Compound & Space group & System & Theory & Remark & Result & measured \\
\hline
Ta2LiAgS6 & Cmmm & - & rev-vdW-DF2 & - & DOS within ~0.2 eV of E_F 0.223 states/eV per atom & - \\
GeSSe & P3m1 & - & r2SCAN+rVV10 & doubtful: it includes the strain energy of another functional's geometry & formation energy -0.2 eV atom⁻¹ & - \\
Pd2TeSeS2 & P2_1 & pressure: 8 GPa & rVV10 & - & DOS within ~0.4 eV of E_F 0.548 states/eV per atom & - \\
barium titanate (BaTiO3) & Amm2 & (001) in-plane biaxial strain of -2.4% & PET-MAD-S 1.6+D3(BJ) (machine-learned potential) & - & strain energy 16.88 meV atom⁻¹; average in-plane stress (tensile positive) -9.222 GPa & - \\
Al6NbTi & Cmmm & - & PET-OMat-S (machine-learned potential) & - & frequency of the lowest Γ-point optical mode (negative values denote imaginary frequencies) 149.7 cm-1 & - \\
L11 CuNi & - & pressure: 3 GPa & PBEsol & doubtful & magnetic moment 0.0 μB per atom & - \\
MnCuSb & I-4m2 & -1.5% uniaxial strain parallel to [100] & PBEsol & - & magnetic moment 0.0 μB per atom & - \\
ReMo3S8 & P-6m2 & pressure: 2 GPa & GFN1-xTB (tight binding) & doubtful: it relaxed to a cell whose proportions differ from the given one's by over 8% & average volume per atom 17 Å^3/atom & - \\
HfZn2SiO6 & R3 & - & PBE & - & hole conductivity effective mass (directional harmonic mean) 3.008 mₑ & - \\
SnGeSi6 & P-42m & pressure: 6 GPa & PBEsol & - & calculated bandgap energy 0.0 eV & - \\
TiSi2C3 & P3m1 & - & PET-OMat-S (machine-learned potential) & - & elastic constant C44 50.94 GPa; Voigt-Reuss-Hill Poisson ratio ν_VRH 0.285; speed of sound (longitudinal, polycrystalline) 9.486 km/s; polycrystalline transverse sound velocity 5.200 km/s; elastic Debye temperature θ_D 766.2 K & - \\
FeB-type PtY & - & +1.2% uniaxial strain parallel to [001] & r²SCAN & - & DOS within ~0.2 eV of E_F 0.588 states/eV per atom; strain energy 0.849 meV atom⁻¹; uniaxial stress (+ tensile, − compressive) 1.057 GPa & - \\
Ti2LaKO6 & P4/mmm & (001) in-plane biaxial strain of +1.2% & HSE06 & - & calculated bandgap energy 3.2 eV & - \\
SmRe2Fe10 & Immm & - & PBE & - & cell parameter a 4.687 Å; b lattice parameter 8.495 Å; cell parameter along the c axis 8.677 Å & - \\
sodium zinc orthosilicate (Na2ZnSiO4) & Pc & (001) in-plane biaxial strain of -2.4% & PBE & - & m_e* 0.42 mₑ & - \\
Bi2PbMg & P4/mmm & (001) in-plane biaxial strain of +2.4% & PET-OMAD-S (machine-learned potential) & - & strain energy 4.076 meV atom⁻¹; average in-plane stress (tensile positive) 0.963 GPa & - \\
cubic SRO & Pm-3m & pressure: 10 GPa & PBEsol & - & DOS within ~0.2 eV of E_F 0.599 states/eV per atom; spin polarization near E_F 8.49 %; largest local magnetic moment (spin contribution) 0.856 μ_B & SrRuO3 (perovskite, Pnma) at ambient pressure: ordered moment = 1.4 μB (for Ru, neutron diffraction) \\
Nb2PbSrO6 & P4/mmm & (001) in-plane biaxial strain of +3% & PBE & - & out-of-plane strain normal to (001) -1.788 % & - \\
InGa7P8 & P3m1 & +3% biaxial strain in the (0001) plane, other dimensions held & HSE06@PBE & - & calculated bandgap energy 1.4 eV & - \\
CdMgS2 & R3m & (0001) in-plane biaxial strain of +1% & PET-OMat-S (machine-learned potential) & - & frequency of the lowest Γ-point optical mode (negative values denote imaginary frequencies) 62.43 cm-1 & - \\
rutile titanium dioxide & P4_2/mnm & - & LDA & - & static dielectric constant 180 & static permittivity = 85 (rutile, ceramic, 99.5% TiO2) \\
Ti4Co5Ni & P4/mmm & +1% biaxial strain in the (110) plane, other dimensions held & PBEsol & doubtful & magnetic moment 0.1 μB per atom & - \\
cubic perovskite cesium cadmium fluoride & Pm-3m & - & HSE06 & - & calculated bandgap energy 5.4 eV & - \\
Bi2TeSe & P3m1 & -3% uniaxial strain parallel to [1-100] & PET-MAD-S 1.6+D3(BJ) (machine-learned potential) & - & average volume per atom 32 Å^3/atom & - \\